At the transition-state theory on PBEsol with r2SCAN+rVV10's prefactor level, a single Pd atom adsorbed at an A-type, square-microfaceted step of Os(0001) (remark: the same calculation in r2SCAN+rVV10 missed its lab check on barriers) shows a per-path rate constant for adatom hopping on the terrace at 25 °C of 1.6e+08 s⁻¹, a per-path rate constant for adatom hopping on the terrace at 100 °C of 1.1e+09 s⁻¹, a per-path rate constant for adatom hopping on the terrace at 250 °C of 9.4e+09 s⁻¹ and a per-path rate constant for adatom hopping on the terrace at 400 °C of 3.1e+10 s⁻¹.

At the transition-state theory on PBEsol with r2SCAN+rVV10's prefactor level, Co/Ir(100), single adatom at a close-packed step (remark: the same calculation in r2SCAN+rVV10 missed its lab check on barriers) shows a per-path rate constant for adatom hopping on the terrace at 25 °C of 0.00021 s⁻¹, a per-path rate constant for adatom hopping on the terrace at 100 °C of 0.41 s⁻¹, a per-path rate constant for adatom hopping on the terrace at 250 °C of 2400 s⁻¹ and a per-path rate constant for adatom hopping on the terrace at 400 °C of 290000 s⁻¹.